First-principles data

Sr2GeNAs (space group P21/m) by PET-MAD-S 1.6 (machine-learned potential) → bulk modulus B$_{0}$ 53 GPa